HSE06 predicts that Ag₃PuCl₈ in #12 has a calculated bandgap Eg for a single spin orientation of 3.38 eV.
HSE06 predicts that Rb₃AlF₇ in #127 has a calculated bandgap Eg for a single spin orientation of 9.23 eV.